DFT results

C13H9CoNO5 (space group C2/c, monoclinic)
functional: r²SCAN+rVV10 shifted to the HSE06 gap
onset of direct absorption at 1 per μm: 3.34 eV
calculated onset above band gap: 0.30 eV
onset of direct absorption at 10 per μm: 3.90 eV
direct absorption at 589 nm: 0.00 per μm
efficiency of an ideal solar cell 0.5 μm thick by direct absorption: 2.2 %

potassium plutonium oxide K5PuO6 (space group C2/m, monoclinic)
functional: r²SCAN shifted to the HSE06 gap
onset of direct absorption at 1 per μm: 3.61 eV
calculated onset above band gap: 0.07 eV
onset of direct absorption at 10 per μm: 3.68 eV
direct absorption at 589 nm: 0.00 per μm
efficiency of an ideal solar cell 0.5 μm thick by direct absorption: 0.9 %

silver copper nickel fluoride Ag2CuNiF6 (space group P21/c, monoclinic)
functional: r²SCAN+U shifted to the HSE06 gap
onset of direct absorption at 1 per μm: 3.89 eV
calculated onset above band gap: 0.14 eV
onset of direct absorption at 10 per μm: 4.63 eV
direct absorption at 589 nm: 0.00 per μm
efficiency of an ideal solar cell 0.5 μm thick by direct absorption: 0.1 %

C16H14BrNO4 (space group P21, monoclinic)
functional: r²SCAN+rVV10 shifted to the HSE06 gap
onset of direct absorption at 1 per μm: 4.82 eV
calculated onset above band gap: 0.03 eV
onset of direct absorption at 10 per μm: 5.50 eV
direct absorption at 589 nm: 0.00 per μm
efficiency of an ideal solar cell 0.5 μm thick by direct absorption: 0.0 %

monoclinic AgSCN
functional: r²SCAN shifted to the HSE06 gap
onset of direct absorption at 1 per μm: 3.76 eV
calculated onset above band gap: 0.30 eV
onset of direct absorption at 10 per μm: 4.07 eV
direct absorption at 589 nm: 0.00 per μm
efficiency of an ideal solar cell 0.5 μm thick by direct absorption: 0.3 %

RhNb3(PO4)6 (space group R3, rhombohedral)
functional: r²SCAN shifted to the HSE06 gap
onset of direct absorption at 1 per μm: 3.37 eV
calculated onset above band gap: 0.02 eV
onset of direct absorption at 10 per μm: 3.52 eV
direct absorption at 589 nm: 0.00 per μm
efficiency of an ideal solar cell 0.5 μm thick by direct absorption: 1.9 %

C3H5ClCu2N4S (space group C2/c, monoclinic)
functional: r²SCAN+rVV10 shifted to the HSE06 gap
onset of direct absorption at 1 per μm: 3.76 eV
calculated onset above band gap: 0.02 eV
onset of direct absorption at 10 per μm: 3.85 eV
direct absorption at 589 nm: 0.00 per μm
efficiency of an ideal solar cell 0.5 μm thick by direct absorption: 0.4 %

PbHgF4 (space group I4/mcm)
functional: r²SCAN shifted to the HSE06 gap
onset of direct absorption at 1 per μm: 4.12 eV
calculated onset above band gap: 0.73 eV
onset of direct absorption at 10 per μm: 4.62 eV
direct absorption at 589 nm: 0.00 per μm
efficiency of an ideal solar cell 0.5 μm thick by direct absorption: 0.0 %